Computed values

Within r2SCAN meta-GGA, Lu2CN2O2 (P-3m1) (remark: without LO-TO splitting) is found to have a highest Γ-point phonon frequency of 2143 cm⁻¹.

Hf2RhAu3 (P4mm) (uniaxially strained by -1% along [110]) was studied in SevenNet-0 (machine-learned potential) (remark: without LO-TO splitting), where its highest Γ-point phonon frequency equals 159 cm⁻¹.

In4GaAsSb4 (Imm2) (+2.4% isotropic strain within the (001) plane) was studied in r2SCAN meta-GGA (remark: without LO-TO splitting), where its highest Γ-point phonon frequency equals 201 cm⁻¹.

PdPt5Fe2 (I4/mmm) was studied in DFT (PBEsol) (remark: not the ground state; without LO-TO splitting), where its highest Γ-point phonon frequency equals 236 cm⁻¹.